crystal	space group	system	method	remark	result
amorphous Al2O3 with a surface fluorine density of 7.2 nm⁻²	-	Si atom (bonded to 4 F, and to O of the surface) of intact adsorbed SiF4, coverage 0.90 per nm²	r2SCAN+rVV10	one small patch, and a learned potential made the glass; the surface is metastable, as it has a lower form; at best metastable, as a reacted form is lower; a bond of the surface opens	shortest Si-F bond distance 1.57 Å; length of the longest silicon–fluorine bond 1.81 Å; adsorbate–surface Si–O bond length 1.58 Å; height relative to the topmost heavy atom of the surface before adsorption -0.7 Å
SiO2(101) (α-cristobalite, 4.9 single silanols/nm²)	-	band of the O-H stretch of OH bonded to Si (2 modes per cell) at the reacting site before the step O-H* + Si(nPr)Cl3 → O-Si(nPr)Cl2* + HCl, 1.6 nm² cell	PBEsol	not checked against measurements; rough, from few k-points	infrared intensity per cell, sum of the two in-plane polarizations 800 km/mol
hydroxylated m-HfO2(-111) surface (OH coverage: 2.3 nm⁻² terminal, 2.3 nm⁻² bridging)	-	band of the O-H stretch of OH bonded to two Hf (one mode per cell) at the reacting site before the step O-H* + O-HfCl3* → (O)2HfCl2* + HCl (earlier: HfCl4 binds at O-H and loses Cl as HCl), 1.3 nm² cell	r2SCAN+rVV10	-	average bond length for the stretching mode 0.962 Å; k∥ (Cartesian, interatomic, along the bond) 48.8 eV/Å²
gas-phase dissociative ionization e⁻ + SnMe2 → SnMe⁺ + CH3 + 2 e⁻	-	-	ωB97M-V//ωB97X-D3(BJ)	not checked against measurements	thermodynamic energy threshold E_thr at 0 K 9.09 eV
gaseous CF3CFCF2CF3	-	-	ωB97M-V//ωB97X-D3(BJ)	not checked against measurements	adiabatic electron affinity Eea 2.68 eV
Cu2O(100) model of the Cu native oxide, with 5.6 bridging OH sites per nm²	-	tricarbonyl(cycloheptatriene)molybdenum adsorbed, 1.43 nm² cell, gas at 10 Pa	transition-state theory on optB88-vdW//r2SCAN+rVV10	not checked against measurements	log10 of the equilibrium fractional coverage by the intact molecule at 250 °C, ignoring reactions -5.4
amorphous 4:2:3 indium-gallium-zinc oxide	-	In atom (with a share of the trapped electrons; neighbours O at 2.06, 2.24 and 2.29 Å; H at 2.13 Å; nearest metal In at 2.75 Å; 1.7 Å from the defect) at an O vacancy holding one H (charge -1; as H on metal; the missing O was bonded to 3 In; nearest metals In at 1.7 Å, In at 2.1 Å, In at 2.3 Å, Ga at 3.0 Å and Zn at 3.1 Å)	r2SCAN ΔSCF	not checked against measurements; a learned potential made the glass; it may ionize in a larger cell; metals trap two of the electrons, and in HSE06 such forms are almost never as stable as charge +1; without the cell's charged background, about 0.2 eV higher per unit of positive charge	In 3d BE shift vs. mean In BE of the defect-free film -0.39 eV
diamond cubic Si	Fd-3m	interstitial Li, charge +1, no free-carrier scattering, 1e20 defects/cm³, 300 K, relaxation-time approximation	HSE06 (partly with r2SCAN force constants) + T-matrix and Boltzmann transport	the same calculation in r2SCAN missed its lab check on dopants that give free carriers	50% accumulation frequency of the lattice thermal conductivity 2.3 THz; phonon mean free path at 50% cumulative thermal conductivity 850 nm
the aqueous cleavage of the Si-O bond of Si(OH)3-OSiH3 (a cluster model of SiO2) by water	-	4 further explicit waters, in pure water, associative path	ωB97M-V/C-PCM//B3LYP-D4	this method missed its lab check; the change with temperature is unreliable	log10 k (Eyring, per bond, k in s⁻¹, 80 °C, pure water) -3.6; log10 k (Eyring, per bond, k in s⁻¹, 160 °C, pure water) -2.6
4H-silicon carbide	-	interstitial O paired with the C self-interstitial, 4H polytype, charge +2, on the C site with 4 Si at 1.88 to 1.90 Å	r2SCAN	such values missed their lab check; the frozen core may make Si's shifts 10 to 20% too large	Si 2p initial-state CLS (binding-energy scale, perfect-crystal reference) of one atom at a distance of 1.4 Å from the defect centre 1.15 eV; mean initial-state Si 2p binding energy shift of 2 atoms at 2.5 Å from the defect centre, relative to the pristine crystal 0.95 eV; Si 2p initial-state CLS (binding-energy scale, perfect-crystal reference) of one atom at a distance of 2.8 Å from the defect centre 1.28 eV; mean initial-state Si 2p binding energy shift of 2 atoms at 3.3 Å from the defect centre, relative to the pristine crystal 0.86 eV
pair of neutral V and Cs atoms in vacuum	-	lowest electronic state found, the interaction energy over the bare nuclei's repulsion	scalar-relativistic r2SCAN	not checked against measurements; r2SCAN's free V atom has a configuration that isn't the lowest in CCSD(T)	screening function at an interatomic distance of 1 Å 0.00972; screening function at an interatomic distance of 1.1 Å 0.00704; screening function at an interatomic distance of 1.2 Å 0.00517; screening function at an interatomic distance of 1.3 Å 0.00381; screening function at an interatomic distance of 1.4 Å 0.00277; screening function at an interatomic distance of 1.5 Å 0.00200
amorphous InGaZnO4 of low density (5.53 g/cm³)	-	O atom (bonded to 3 In and 1 Ga; 3.82 Å from the defect) at an O vacancy holding one H (charge +1; as H on metal; the missing O was bonded to 3 In and 1 Ga; nearest metals Ga at 1.9 Å, In at 2.5 Å, In at 2.5 Å, In at 2.6 Å and Ga at 3.3 Å)	HSE06 on r2SCAN geometries	such values missed their lab check; a learned potential made the glass	¹⁷O quadrupole coupling C_Q (eQV_zz/h) -2.10 MHz
conversion of adsorbed AlH(CH3)2 and adsorbed RuCl2(CO)3 into adsorbed AlH(CH3)2Cl and adsorbed RuCl(CO)3 on Al-terminated RuAl(100)	-	-	harmonic transition-state theory on optB88-vdW//rev-vdW-DF2	the same calculation in rev-vdW-DF2 missed its lab check on barriers; close to its periodic image, so may depend on the cell's size; only an estimate, as no saddle converged	log10 of the forward rate constant in site⁻¹ s⁻¹ at 200 °C and unit coverages 11.4; log10 of the forward rate constant in site⁻¹ s⁻¹ at 300 °C and unit coverages 11.8; log10 of the forward rate constant in site⁻¹ s⁻¹ at 400 °C and unit coverages 12.0; common logarithm of the rate constant of the back reaction in s⁻¹ per site, at 300 °C and unit coverages 6.8
clean AlN(10-10)	-	etch step *NH + HBr(g) → Br (on 1 Al) + *NH-H (HBr splitting its H-Br bond; once the site has reacted with 1 HBr), 0.93 nm² cell	transition-state theory on RPBE//r2SCAN+rVV10	not checked against measurements	log10 of the reaction rate per free site in s⁻¹ from the gas phase at 1 Torr and 600 °C 1.4; log10(k/s⁻¹) for barrier crossing from the adsorbed state at 25 °C 5.1; log10(k/s⁻¹) for barrier crossing from the adsorbed state at 250 °C 8.2
hydroxylated wurtzite ZnO(0001), with 5.6 bridging OH per nm²	-	band of the symmetric Si-C stretch of CH3 bonded to Si (one mode per cell) at the reacting site after the step O-H* + SiMe3(NMe2) → O-SiMe3* + HNMe2, 1.1 nm² cell	rev-vdW-DF2	the slab has an unscreened polarization field; the product may have lower forms	average bond length for the stretching mode 1.890 Å
CH2C(CH)NH2 bound to the (001) face of β-Mo2N terminated by both molybdenum and nitrogen	-	-	r2SCAN+rVV10//rev-vdW-DF2	the same calculation in rev-vdW-DF2 missed its lab check; the program warned about an electronic state	formation energy relative to CH4(g), NH3(g) and H2(g) 1.64 eV
second transition state in the aqueous oxidation of the Ga-As bond of Ga(OH)2(H2O)-AsH2 (a cluster model of GaAs) by H2O2	-	3 further explicit waters, etchant at 1 mol/L, multistep oxidation; at this point: 2 H transfers	ωB97M-V/SMD//B3LYP-D4	-	Ga–As(leaving group) Wiberg bond index 0.68; intrinsic atomic orbital (IAO) charge on the Ga center 1.18 e; IAO charge on the leaving As 0.84 e
single copper adatom on the (110) surface of tungsten whose outermost layer is 25 at.% copper	-	-	r2SCAN+rVV10	not checked against measurements; the added element's arrangement is assumed	hopping barrier along the easiest diffusion direction 0.472 eV; activation barrier for atomic exchange between the adatom and the surface layer 0.835 eV
amorphous Si4O5N2	-	one H2O molecule, at one cell's lowest site, centred 2.82 Å from the nearest atom of the undisturbed glass, closest contact H to O 2.04 Å, at rest	r2SCAN+rVV10	a learned potential made the glass; for the intact gas, which may also react with the glass	7th largest harmonic wavenumber of the guest species with the host immobilized 140 cm⁻¹; 8th largest harmonic wavenumber of the guest species with the host immobilized 110 cm⁻¹; 9th largest harmonic wavenumber of the guest species with the host immobilized 90 cm⁻¹
gas-phase ion-pair formation e⁻ + Re(O)Me → ReO⁻ + CH3⁺ + e⁻	-	-	ωB97M-V//ωB97X-D3(BJ)	not checked against measurements	thermodynamic energy threshold E_thr at 0 K 11.44 eV
a-Si3N4 surface bearing 4.3 NH2 groups and 4.3 NH groups per nm²	-	(1,3-cyclohexadiene)(p-cymene)ruthenium adsorbed on a full inhibitor layer of acetic acid (bound by AcOH + NH2* → C2H3O2* + NH3; 4.3 per nm²), less one molecule per cell,, 1.16 nm² cell	r2SCAN+rVV10	one patch of a glass that a learned potential made; the slab has a lower form	shortest H–O distance between the molecule and an inhibitor (H in the molecule, O in the inhibitor) 2.37 Å; height of the precursor Ru atom above the topmost heavy atom of the undisturbed layer 1.4 Å; net molecular charge in the adsorbed state (Bader partitioning) 0.03 e
alpha-titanium	No. 194	Zr-vacancy complex, in the lowest form on its migration path	PBEsol	a rival form or path lies close; this method missed its lab check	algebraically smallest eigenvalue of Pij, the elastic dipole tensor (positive if the crystal expands) -3.5 eV; intermediate eigenvalue of the elastic dipole tensor (positive for lattice expansion) -1.2 eV; maximum eigenvalue of the elastic dipole tensor Pij (positive = expansive) 0.9 eV
ZrN (zirconium nitride)	No. 225	free-standing (100) slab, 1.37 nm thick,, 6 atomic layers	RPBE on rescaled r2SCAN geometries	this method missed its lab check on elements' work functions	work function 2.10 eV
gas-phase dissociative electron attachment e⁻ + 4-NCC6H4NH2 → C7H4N⁻ (SMILES N#Cc1cc[c]cc1) + NH2	-	parent molecule: 4-aminobenzonitrile	PBE0-D3(BJ)//ωB97X-D3(BJ)	not checked against measurements	thermodynamic energy threshold E_thr at 0 K 2.89 eV